First-principles data

* Br⁻ formation from gaseous AlBr3(C2H4) by electron-induced ion-pair dissociation, leaving AlBr2(C2H4)⁺: B2GP-PLYP-D3(BJ)//ωB97X-D3(BJ) (remark: not checked against measurements) thermochemical reaction threshold ΔE(0 K) 7.46 eV
* gaseous TiCl(OH), name: chloro(hydroxo)titanium: ωB97M-V//ωB97X-D3(BJ) Ti 4s character of the added electron's orbital in the geometry-optimised anion 60 %, Ti 3d character of the added electron's orbital in the geometry-optimised anion 35 %, excess-electron orbital weight outside the occupied free-atom shells (relaxed anion) 5 %, excess-electron orbital RMS radius (optimised anion) 2.2 angstrom